DFT results

[hybrid DFT (HSE06)] Mn-Co compound Mn3Co (I4/mmm), (100) slab, 3.5 Å film: net magnetization = 3.6 μB/atom
[DFT-PBEsol] LaSc2Al2 (P4/mbm): incompressibility = 67 GPa
[PET-MAD-S 1.6 (machine-learned potential)] Na-Ba-Hg-Bi compound NaBaHgBi (F-43m), neutral interstitial barium, 32-atom cell, from the pure elements: formation energy = 0.1 eV
[DFT (r2SCAN)] Sr9Al8SnSi18 (strontium aluminum tin silicide) (C2/m), close pair: electronic density of states near the Fermi level (within about 0.4 eV) = 0.187 states/eV per atom, defect–defect interaction energy (negative if attractive) = 0.064 eV
[DFT (r2SCAN)] Mn3Pt (Pm-3m), (311) surface, 5.4 Å film: electronic density of states near the Fermi level (within about 0.2 eV) = 0.602 states/eV per atom, spin polarization near the Fermi level = -40.97 %, maximum site-projected spin moment = 4.396 μ_B
[DFT (r2SCAN)] Ag-Cu-Al compound Ag2Cu3Al2 (C2/m), (001) slab, 20.8 Å film: workfunction = 4.2 eV
[DFT-PBEsol] cadmium monosulfide (11-20) surface (R3m), 8.2 Å film: E_vac − E_VBM = 6.1 eV [measured: CdS (P63mc): ionisation energy = 7.21 eV]
[r²SCAN+rVV10] chalcopyrite silver selenogallate: calculated largest gap near EF = 0.768 eV, calculated energy gap between occupied and unoccupied states = 0.768 eV [measured: band gap = 1.8 eV (chalcopyrite, 298 K)]
[DFT (LDA)] Na3Ba3As2Bi, (10-10)-oriented film, about 7 Å thick (on the ordered crystal's own axes), with Sr for the outermost Ba: E_vac − E_VBM = 2.9 eV
[DFT-PBEsol] Ba-Ca-Rh-In compound BaCaRh4In2 (P2/m): electronic density of states near the Fermi level (within about 0.4 eV) = 0.758 states/eV per atom, E_mix (ref. BaRh2In and CaRh2In, both R-3m) = 10.34 meV per atom
[BEEF-vdW] Co2AlGa3 (Pn-3m): calculated E_gap = 0.0 eV
[DFT-PBEsol] MgPbSSe (11-20) surface (P-6m2), 6.0 Å film: electron affinity χ = 4.4 eV
[PET-OMat-S (machine-learned potential)] PrFeSi (praseodymium iron silicide) (P4/nmm), (100) slab, 4.0 Å film: surface energy γ = 1.3 J/m^2
[DFT (LDA)] MoOI2Cl2 (P1): electronic density of states near the Fermi level (within about 0.4 eV) = 0.376 states/eV per atom
[DFT-PBEsol] Pd-Ag-Zn compound Pd8AgZn2 (Immm), (001) slab, 11.9 Å film: workfunction = 5.0 eV
[MACE-MPA-0 (machine-learned potential)] calcium monoaluminate (P21/m), sodium-on-aluminum substitution (site 1 of 2), 1 in 8: substitution energy E_sub = 7.3 eV